Cu3AlNi2 (space group P3m1), on the lattice of Ru3AlNi2
functional: r²SCAN
lowest optical phonon frequency at Γ (imaginary shown as negative): 66.16 cm⁻¹

trigonal LaAgSeS (space group P3m1)
functional: HSE
lowest optical phonon frequency at Γ (imaginary shown as negative): 13.28 cm⁻¹

tetragonal BaAu<sub>2</sub>Ga<sub>2</sub> (space group I4/mmm)
functional: GGA-PBEsol
lowest optical phonon frequency at Γ (imaginary shown as negative): 58.90 cm⁻¹
phonon-limited in-plane resistivity ρ<sub>ab</sub> at 300 K: 23.03 μΩ cm
ρ<sub>c</sub> (phonon-limited, 300 K): 61.98 μΩ cm
dimensionless electron–phonon coupling λ<sub>el</sub>-ph: 0.725
electronic mean free path at T = 300 K: 4.664 nm

BaCu2GeS3Se (space group P1), -2% biaxial strain in the (100) plane
functional: r²SCAN
lowest optical phonon frequency at Γ (imaginary shown as negative): 30.66 cm⁻¹

orthorhombic WMo<sub>3</sub> (space group Immm)
functional: HSE03
lowest optical phonon frequency at Γ (imaginary shown as negative): 136.8 cm⁻¹

orthorhombic Ge<sub>5</sub>Si<sub>3</sub> (space group Amm2)
functional: r²SCAN
lowest optical phonon frequency at Γ (imaginary shown as negative): 72.70 cm⁻¹

rhombohedral CaIn<sub>2</sub>P<sub>2</sub> (space group R-3m)
functional: r²SCAN
lowest optical phonon frequency at Γ (imaginary shown as negative): 65.80 cm⁻¹

tetragonal W<sub>4</sub>Ag (space group I4/mmm)
functional: MACE-MPA-0 (machine-learned potential)
lowest optical phonon frequency at Γ (imaginary shown as negative): 76.22 cm⁻¹

tetragonal HgZnSn<sub>2</sub>As<sub>4</sub> (space group I-4)
functional: PET-OMAD-S (machine-learned potential)
lowest optical phonon frequency at Γ (imaginary shown as negative): 34.86 cm⁻¹

rhombohedral Y<sub>3</sub>Sc<sub>2</sub>Al<sub>2</sub>N<sub>7</sub> (space group R-3m)
functional: PET-MAD-S 1.6 (machine-learned potential)
lowest optical phonon frequency at Γ (imaginary shown as negative): 77.96 cm⁻¹

hexagonal ZnNi<sub>2</sub>Cu<sub>3</sub> (space group P6/mmm)
functional: GGA-PBEsol
lowest optical phonon frequency at Γ (imaginary shown as negative): -102.2 cm⁻¹

tetragonal K<sub>2</sub>WOCl<sub>5</sub> (space group I4mm)
functional: GGA-PBEsol
lowest optical phonon frequency at Γ (imaginary shown as negative): -41.48 cm⁻¹

Na2LiAsSe4 (space group I-4)
functional: DFT-LDA
lowest optical phonon frequency at Γ (imaginary shown as negative): -39.47 cm⁻¹

Au3Cu (space group I4/mmm), +1.2% biaxial strain in the (100) plane
functional: EAM (force field)
lowest optical phonon frequency at Γ (imaginary shown as negative): 86.59 cm⁻¹

trigonal MgPbSe<sub>2</sub> (space group P-3m1)
functional: GGA-PBEsol
lowest optical phonon frequency at Γ (imaginary shown as negative): 59.50 cm⁻¹

cubic TiNiCuAl (space group F-43m)
functional: MACE-MPA-0 (machine-learned potential)
lowest optical phonon frequency at Γ (imaginary shown as negative): 119.3 cm⁻¹

Mg2ZrN2 (space group P-3m1), -1% uniaxial strain along [0001]
functional: HSE
lowest optical phonon frequency at Γ (imaginary shown as negative): 164.8 cm⁻¹

tetragonal TaPt<sub>2</sub> (space group I4/mmm)
functional: DFT-LDA
lowest optical phonon frequency at Γ (imaginary shown as negative): 112.1 cm⁻¹

rhombohedral Ga<sub>7</sub>P<sub>6</sub>Sb (space group R3m), at the lattice parameters of In<sub>7</sub>P<sub>6</sub>Sb
functional: SevenNet-l3i5 (machine-learned potential)
lowest optical phonon frequency at Γ (imaginary shown as negative): 35.71 cm⁻¹

orthorhombic BaCaCdSb<sub>2</sub> (space group Cmc2<sub>1</sub>)
functional: r²SCAN
lowest optical phonon frequency at Γ (imaginary shown as negative): 51.21 cm⁻¹
average κ<sub>L</sub> at 300 K: 1.516 W/mK
average lattice thermal conductivity of the isotopically pure crystal at 300 K: 1.527 W/mK

tetragonal RbK3Se2 (space group P-4m2, tetragonal)
functional: GGA-PBEsol
lowest optical phonon frequency at Γ (imaginary shown as negative): 63.70 cm⁻¹
average ε<sub>∞</sub>: 3.378
average κ<sub>L</sub> at 300 K: 1.476 W/mK
κ<sub>lat</sub> ⊥ c at 300 K: 1.566 W/mK
phonon thermal conductivity along the c-axis at 300 K: 1.294 W/mK
average lattice thermal conductivity of the isotopically pure crystal at 300 K: 1.483 W/mK

Sn3Si2 (space group Imm2)
functional: r²SCAN
lowest optical phonon frequency at Γ (imaginary shown as negative): 39.66 cm⁻¹

ScPt2Zn (space group I4/mmm), -0.75% uniaxial strain along [100]
functional: HSE
lowest optical phonon frequency at Γ (imaginary shown as negative): 101.4 cm⁻¹

tetragonal Sr<sub>2</sub>NbO<sub>4</sub> (space group I4/mmm)
functional: HSE
lowest optical phonon frequency at Γ (imaginary shown as negative): 90.00 cm⁻¹